Calculated properties

The complex formed by S on a lattice site and B on a lattice site in diamond-cubic Ge (Fd-3m) (at the measured lattice, charge 0, spin 1/2, about Cs symmetry, nucleus: Ge with 3 Ge at 2.42 to 2.43 Å, with the most spin) was studied in HSE06 (remark: the isotropic part lacks core polarization), where its ⁷³Ge isotropic HF parameter a equals -183 MHz and its ⁷³Ge axial hyperfine parameter b (defined by A∥ = a + 2b) equals -22.1 MHz.

Tc on Ge's site in rutile GeO2 (P42/mnm) (charge 0, spin 3/2, about D2h symmetry, nucleus: Ge with 6 O at 1.86 to 1.92 Å, 2.92 Å from the atom with the most spin, mean of 2 alike) was studied in DD-PBE0 on HSE06 geometries (remark: the isotropic part lacks core polarization), where its ⁷³Ge isotropic HF parameter a equals -10.1 MHz and its ⁷³Ge axial hyperfine parameter b (defined by A∥ = a + 2b) equals -0.26 MHz.

Within HSE06, the complex formed by a vacancy on the Si sublattice and Sn on the Ge site in zincblende SiGe (an ordered alloy, charge +1, spin 1/2, about Cs symmetry, nucleus: Ge with 3 Si at 2.40 to 2.43 Å, with the most spin) (remark: sensitive to the k-mesh; the isotropic part lacks core polarization) is found to have a ⁷³Ge isotropic HF parameter a of -119 MHz and a ⁷³Ge axial hyperfine parameter b (defined by A∥ = a + 2b) of -15.2 MHz.

The complex formed by Ge on the Y site and Ca on the Y site in bixbyite Y2O3 (charge +1, spin 1/2, on the Y site with 6 O at a mean 2.28 Å and the Y site with 6 O at a mean 2.28 Å, about C1 symmetry, nucleus: Ge with 4 O at 1.79 to 1.82 Å, part of the defect, 2.93 Å from the atom with the most spin) was studied in DD-PBE0 on HSE06 geometries (remark: the isotropic part lacks core polarization), where its ⁷³Ge isotropic HF parameter a equals 0.95 MHz and its ⁷³Ge axial hyperfine parameter b (defined by A∥ = a + 2b) equals 0.04 MHz.